[PBEsol] BeHg2Zn2S5 (#160): Debye temperature from elastic constants = 259.7 K
[r2SCAN] scandium(III) selenide (Sc2Se3) (#167): E_form = -1.94 eV/atom
[PBEsol] In3GaAs2Sb2 (Pmm2): lowest zone-center optical phonon frequency (negative if imaginary) = 40.42 cm-1, Tr(κL)/3 at 300 K = 9.172 W m⁻¹ K⁻¹, average lattice thermal conductivity of the isotopically pure crystal at 300 K = 9.203 W m⁻¹ K⁻¹
[PBEsol] Hg3Zn2Se2Te3 (R3m): lowest zone-center optical phonon frequency (negative if imaginary) = 16.37 cm-1
[PBE0] Pb4Sn2SeSTe4 (#5): computed band gap Eg = 1.16 eV
[MACE-MPA-0 (machine-learned potential)] TiZn2Si (#123), biaxially strained by +2% in the (001) plane: lowest zone-center optical phonon frequency (negative if imaginary) = 133.0 cm-1
[PET-OMAD-S+D3(BJ) (machine-learned potential)] In5As3Sb2 (#119): bulk modulus B = 53 GPa
[MACE-MPA-0 (machine-learned potential)] Ti2Pt2GeSi (#160): c44 = 53.76 GPa, Poisson's ratio (Voigt–Reuss–Hill average) = 0.347, longitudinal wave velocity of the polycrystalline aggregate = 5.163 km s⁻¹, isotropic aggregate VS = 2.500 km s⁻¹, Debye temperature from elastic constants = 321.9 K
[PBEsol] AlB2-type ScZn2: c13 = 52.52 GPa, c33 = 111.3 GPa, c44 = 53.26 GPa, direction-averaged Drude plasma frequency = 5.629 eV, bare in-plane plasma frequency ωp,ab = 4.906 eV, intraband plasma frequency ωp (E ∥ c) = 6.850 eV
[r2SCAN] PdAu2Zn2 (R-3m), at 1.5 GPa: near-Fermi-level density of states (DOS, window half-width ≈ 0.2 eV) = 0.209 states/eV per atom
[r2SCAN+rVV10] CaBa2Br6 (#166): lowest zone-center optical phonon frequency (negative if imaginary) = 19.30 cm-1
[HSE06+D3(BJ)] Ag2ZrCl6 (R-3): bulk modulus B = 23 GPa
[r2SCAN] W2Mo2Al3Pt (#35): near-Fermi-level density of states (DOS, window half-width ≈ 0.2 eV) = 0.564 states/eV per atom
[PBEsol] CaRh2P2 (I4/mmm): atomic volume = 15.3 A^3/atom
[HSE03] L12 ZrRh3 (Pm-3m), +3.6% biaxial strain in the (111) plane: near-Fermi-level density of states (DOS, window half-width ≈ 0.2 eV) = 0.662 states/eV per atom, ⟨vF⟩ = 5.500 10⁵ m/s, energy relative to the unstrained structure = 52.00 meV atom⁻¹, average in-plane normal stress (+ tensile, − compressive) = 14.21 GPa
[r2SCAN+rVV10] Hf3ZrN4 (#65): atomic volume = 11.6 A^3/atom
[r2SCAN] NaAg2InCl6 (#146), biaxially strained by -1.5% in the (0001) plane: a = 6.707 Å, c = 18.52 Å, density = 3.910 g cm⁻³, average nearest-neighbour interatomic distance = 2.576 Å, minimum distance from Cl to its nearest neighbors = 2.528 Å, largest Cl–ligand distance in the first coordination shell = 2.920 Å
[r2SCAN] silicon (Si) (#12), biaxially strained by +1.5% in the (001) plane: energy relative to the unstrained structure = 4.950 meV atom⁻¹, average in-plane normal stress (+ tensile, − compressive) = 2.490 GPa
[LDA] MgZn4S4Te (#1): computed band gap Eg = 1.91 eV
[r2SCAN] MgCdHg2Te4 (#111): conduction-band effective mass = 0.07 m₀
[mBEEF] NbNi2Si2 (#139): E_form = -0.56 eV/atom
[PBEsol] CaMgGe (#194), constrained to the CaZnGe lattice: average nearest-neighbour interatomic distance = 2.692 Å, mean bond length between the Mg site and its 3 nearest neighbours = 2.452 Å
[r2SCAN] TaW (#11): near-Fermi-level density of states (DOS, window half-width ≈ 0.2 eV) = 0.773 states/eV per atom, ⟨vF⟩ = 5.390 10⁵ m/s, direction-averaged Drude plasma frequency = 7.373 eV, direction-averaged ρλ = 6.872 10⁻¹⁶ Ω m²
[SCAN] La2Ir2Ag (#71): near-Fermi-level density of states (DOS, window half-width ≈ 0.2 eV) = 0.615 states/eV per atom